DFT results

orthorhombic indium monosulfide (space group Pnnm), magnesium atom occupying an indium lattice site (Mg_{In}), 1 out of 16 / DFT (PBEsol) / substitution energy: -0.31 eV